Simulation summary

Within RPBE, B2 KCl (No. 221) is found to have a shear modulus (Hill average) of 5.08 GPa, a Young's modulus (Hill average) of 13.66 GPa, an elastic constant C11 of 41.83 GPa, an elastic constant C12 of 1.03 GPa, an elastic constant C44 of 0.90 GPa and a Poisson's ratio (Hill average) of 0.344. In experiments on KCl (Fm-3m), the shear modulus is 9.6 GPa (polycrystal, 298 K) and the Young's modulus is 24 GPa (single crystal, 298 K, forged). In experiments on KCl (rock salt, Fm-3m), the Poisson's ratio is 0.276 (single crystal, 297 K, Hill average of single-crystal elastic constants, resonance).